First-principles data

Ir$_3$Mo$_2$Rh$_3$ (#187), Fe dopant on an Ir site (Fe$_{Ir}$), 1 in every 9 substituted
functional: DFT (r2SCAN)
energy of substitution: 0.62 eV

InO$_8$V$_2$Y (#119)
functional: PET-MAD-S 1.6 (machine-learned potential)
remark: doubtful: the cell is unstable against strain in DFT
bulk modulus B: 147 GPa